wurtzite AlN co-doped with Ca (16.7% of cation sites) and Zr (16.7% of cation sites), (0001) film at -3% biaxial strain, one quasi-random Al32Ca8Zr8N48 cell by LDA (remark: not checked against measurements) -> static dielectric constant perpendicular to c at fixed strain 10.82, low-frequency dielectric constant for E ∥ c, clamped cell 12.42
bare NiSi(010), in the setting Pnma, whose b is the shortest axis, C atom (in C2H5Ga; bonded to 3 H and C) of reacted GaEt3 (split into C2H5Ga (on Ni) and 2 × C2H5 (on Si)), coverage 0.89 per nm² by RPBE ΔSCF on r2SCAN+rVV10 geometries (remark: its lab check passed, but had no case like this; the thin slab distorts; the surface is metastable, as it has a lower form; other products may be lower) -> C 1s core-electron binding energy (CEBE) from E_F on a scale anchored to one measured line 285.04 eV